compound, symmetry, method, bulk modulus [GPa]
BeZn₄S₅, #119, PET-MAD-S 1.6 (machine-learned potential), 79
Mo₂AsP, #31, PET-MAD-S 1.6 (machine-learned potential), 172
InSiCN, #156, LDA, 184
RuPdNi₂Si₂, #99, GGA-PBEsol, 232
Cs₂TeF₄Cl₂, #139, GGA-PBEsol, 12
AgCuGa₂O₄, #187, MACE-MPA-0 (machine-learned potential), 134
LaSeF, R-3m, PET-MAD-S 1.6 (machine-learned potential), 45
Sc₂CuAg, #123, GGA-PBEsol, 95
PtSn₂Se₆, #148, rVV10, 38
SrNiCu₂, #160, PET-OMat-S (machine-learned potential), 60
TlPbI₃, #148, HISS, 14
MoB₃, #12, PET-OMat-S (machine-learned potential), 272
Ba2SrSi6, R-3, PET-OMAD-S (machine-learned potential), 52
HfPtSSe3, Pm, rVV10, 40
ZnCd₄In₂S₈, #119, GGA-PBEsol, 48
Zn2Ge3O8, C2/m, GGA-PBEsol, 161